Simulation summary

Formula & Symmetry & System & Theory & Result \\
\hline
AlMg$_2$AgSe$_4$ & Pmn2$_1$ & - & r²SCAN+rVV10 & bulk modulus B$_0$ 55 GPa \\
perovskite CsCaH3 & Pm-3m & - & r²SCANh & computed lowest direct bandgap 4.31 eV; mass density 3.00 g/cm^3; energy relative to competing phases 5 meV atom⁻¹ \\
TlSr2CaCu2O7 & P4/mmm & - & DFT (r2SCAN) & mass density 6.46 g/cm^3; cohesion energy 4.61 eV/atom; electronic DOS g(E$_F$) 0.15 per eV per atom \\
MnKI$_3$ & P2$_1$/c & - & hybrid DFT (HSE06) & volume per atom 49.2 Å3/atom \\
MgBaSe$_2$ & Cmcm & - & r²SCAN+rVV10 & net magnetization 0.00 μ_B/atom \\
α-RbN$_3$ (112) & - & - & r²SCAN+rVV10 & ionization potential (IP) 4.78 eV \\
Bi$_2$Sr$_2$S$_5$ (013) & Pnma & - & r²SCAN+rVV10 & surface energy σ 0.54 J/m2 \\
Ni3Rh4 & I4/mmm & (001) surface & DFT (r2SCAN) & work function Φ 4.67 eV \\
InTeSe & P2$_1$/c & - & G0W0 with the Wannier-Mott model (from r²SCAN) & lowest direct exciton energy (G0W0+BSE) 1.46 eV \\
NbMn6Ge6 & P6/mmm & - & r²SCAN+DMFT at 600 K with a fixed double counting, paramagnetic & gap in the paramagnetic DMFT spectral function 0.0 eV; largest equal-time local moment along one axis in DMFT 2.50 μ_B; largest long-lived local moment of the paramagnet along a single axis from dynamical mean-field theory 1.72 μ_B \\
olivine MnLiAsO$_4$ & - & - & derived from the RPA on the spins' coupling (on r²SCAN+U's orbitals) & energy gain of the best antiparallel spin arrangement over parallel alignment in the random phase approximation 11 meV per magnetic atom \\
VW & Pm-3m & - & DFT (r2SCAN) & mass density 13.53 g/cm^3; energy relative to competing phases 2 meV atom⁻¹; cohesion energy 6.40 eV/atom; electronic DOS g(E$_F$) 0.86 per eV per atom \\
Th3Pd2Si4 & C2/m & - & DFT (r2SCAN) & enthalpy of formation -0.97 eV/atom \\
wurtzite LiCl (10$\bar{1}$0) & - & - & DFT (r2SCAN) & ionization potential (IP) 7.81 eV \\
NH$_4$Ni(HCO$_2$)$_3$ & P6$_3$ & - & r²SCAN+rVV10 & volume per atom 10.2 Å3/atom \\
Ba2Ru3O10 & C2/m & - & r²SCAN+DMFT at 600 K, paramagnetic & largest equal-time local moment along one axis in DMFT 1.80 μ_B; largest long-lived local moment of the paramagnet along a single axis from dynamical mean-field theory 0.75 μ_B; gap in the paramagnetic DMFT spectral function 0.0 eV \\